Computed values

When PtRhZr2 in Amm2 is calculated with DFT (r2SCAN), the n(Zr 4d) per atom summed over filled states is 2.9, the occupied Zr 4d band center relative to the Fermi level is -2.57 eV, the n(Rh 4d) per atom summed over filled states is 8.3, the occupied Rh 4d band center relative to the Fermi level is -2.80 eV, the n(Pt 5d) per atom summed over filled states is 8.9 and the occupied Pt 5d band center relative to the Fermi level is -4.08 eV.